Compound  Space group  Theory  Density of states within about 0.2 eV of the Fermi level [states/eV per atom]
CuYSn  No. 186  MS2  0.157